DFT results

GeHfO4 (C2/c), Hf-site Sb, 1 in 4 / LDA+U (remark: doubtful) / net spin magnetization integrated over the cell: 0.001 μ_B / largest single-site spin moment (m_max): 0.000 μ_B
Ge3O8Ti (Cmmm), O-site N (site 2 of 3), 1 in 16 / DFT (PBEsol) (remark: doubtful) / net spin magnetization integrated over the cell: 1 μ_B / largest single-site spin moment (m_max): 0.308 μ_B
C5Si4Ti (R3m), neutral vacancy on the C sublattice (site 4 of 5), 40-atom cell / DFT (PBE) (remark: doubtful: the moment doesn't fit the electron count, so bands are partly filled on this k-mesh) / net spin magnetization integrated over the cell: 1.125 μ_B / largest single-site spin moment (m_max): 0.188 μ_B
Ba2O6TiZr (Amm2), Ti-site Ga, 1 in 4 / DFT (r2SCAN) (remark: doubtful) / net spin magnetization integrated over the cell: 0.341 μ_B / largest single-site spin moment (m_max): 0.047 μ_B